First-principles data

orthorhombic ordered W0.5Mo0.5O3 [Amm2], +1.5% [010] uniaxial strain
functional: PBE
mean electron mass: 0.49 electron masses

trigonal HgPb2I6 [P3m1]
functional: PBEsol
mean electron mass: 0.81 electron masses

Na4Br3Cl [Pm-3m], +2% biaxial strain in the (001) plane, other dimensions held
functional: PBEsol
mean electron mass: 0.33 electron masses

rhombohedral In3ScO6 [R-3]
functional: PBEsol
mean electron mass: 0.23 electron masses